Calculated properties

When a La dopant on a Ti site in tetragonal TiAl<sub>3</sub> (space group I4/mmm) is calculated with optB86b-vdW on r²SCAN geometries (remark: not checked against measurements), the La impurity formation energy, referenced to bulk La and bulk Ti is 2.44 eV.
We ran r²SCAN+rVV10 on r²SCAN geometries on an interstitial Sb atom in fluorinated silicate glass (SiOF) containing 7% F (defect charge -1, E<sub>F</sub> at mid-gap, mean over cells (lowest-energy site in each)) (remark: not checked against measurements; the glass is a bond-switching model) and found that its E<sub>sol</sub> (ref. bulk Sb) is 4.78 eV and its formation energy with μ_Sb set to the energy of an isolated Sb atom is 1.99 eV.
When a H interstitial in trigonal Nb<sub>2</sub>N (space group P-31m) (energetically most favorable site, gaseous H<sub>2</sub> as the H reservoir) is calculated with RPBE on rescaled r²SCAN geometries (remark: not checked against measurements), the E<sub>sol</sub> (no ZPE) is 0.10 eV and the heat of solution with the ZPE correction calculated in r2SCAN is 0.11 eV.
We ran r²SCAN on r²SCAN+rVV10 geometries on one He atom in amorphous sp²-bonded BN (at one cell's lowest site, centred 3.14 Å from the nearest atom of the undisturbed glass, closest contact He to B 3.14 Å) (remark: not checked against measurements; the glass is a bond-switching model) and found that its E<sub>sol</sub> (vs. free gas, < 0 if bound) is 0.00 eV.
When one H2 molecule in Nb<sub>2</sub>O<sub>5</sub> in the amorphous state (min.-energy site, 1 cell, d(center–nearest atom) = 2.43 Å in pristine glass, min. contact d(H···O) = 2.16 Å) is calculated with r²SCAN+rVV10 (remark: not checked against measurements; a learned potential made the glass), the E<sub>sol</sub> (vs. free gas, < 0 if bound) is -0.16 eV and the zero-point energy (ZPE) contribution to the energy of solution is 0.12 eV.
When one CO molecule in low-k organosilicate glass (SiCOH) with a 1:1 CH3:Si ratio (Si<sub>22</sub>C<sub>22</sub>O<sub>33</sub>H<sub>66</sub> supercell) (min.-energy site, 1 cell, d(center–nearest atom) = 2.7 Å in pristine glass, min. contact d(O···H) = 2.52 Å) is calculated with r²SCAN on r²SCAN+rVV10 geometries (remark: not checked against measurements; the glass is a bond-switching model), the E<sub>sol</sub> (vs. free gas, < 0 if bound) is -0.05 eV.
When one He atom in Si<sub>3</sub>N<sub>4</sub> in the amorphous state (min.-energy site, 1 cell, d(center–nearest atom) = 2.45 Å in pristine glass, min. contact d(He···N) = 2.49 Å) is calculated with rev-vdW-DF2 on r²SCAN+rVV10 geometries (remark: not checked against measurements; a learned potential made the glass), the E<sub>sol</sub> (vs. free gas, < 0 if bound) is 0.22 eV.
We ran PBE0-D3(BJ) on r²SCAN+rVV10 geometries on one Xe atom in hydrogenated amorphous silicon carbonitride (SiCN:H) with 39% H (modelled as Si36N22C28H54) (at one cell's lowest site, centred 2.06 Å from the nearest atom of the undisturbed glass, closest contact Xe to H 2.90 Å) (remark: not checked against measurements; the glass is a bond-switching model) and found that its E<sub>sol</sub> (vs. free gas, < 0 if bound) is -0.14 eV.
We ran RPBE on r²SCAN geometries on an extra W atom in amorphous WN (relaxed from the largest voids, mean over sites) (remark: not checked against measurements; a learned potential made the glass) and found that its E<sub>sol</sub> (ref. bulk W) is 0.89 eV.
We ran RPBE on r²SCAN geometries on a single interstitial Au atom in a-Pd<sub>78</sub>Cu<sub>6</sub>Si<sub>16</sub> (initial guess: largest voids, structure relaxed, mean across sites) (remark: not checked against measurements; a learned potential made the glass) and found that its E<sub>sol</sub> (ref. bulk Au) is 0.54 eV.
We ran r²SCAN+rVV10 on one H2O molecule in organosilicate glass (SiCOH) with one methyl group to three Si (modelled as Si30C10O55H30) (at one cell's lowest site, centred 2.47 Å from the nearest atom of the undisturbed glass, closest contact H to O 1.90 Å) (remark: not checked against measurements; the glass is a bond-switching model) and found that its E<sub>sol</sub> (vs. free gas, < 0 if bound) is -0.51 eV and its zero-point energy (ZPE) contribution to the energy of solution is 0.09 eV.
When one Kr atom in compacted amorphous SiO<sub>2</sub> (min.-energy site, 1 cell, d(center–nearest atom) = 2.95 Å in pristine glass, min. contact d(Kr···O) = 3.03 Å) is calculated with r²SCAN on r²SCAN+rVV10 geometries (remark: not checked against measurements; the glass is a bond-switching model), the E<sub>sol</sub> (vs. free gas, < 0 if bound) is 0.25 eV.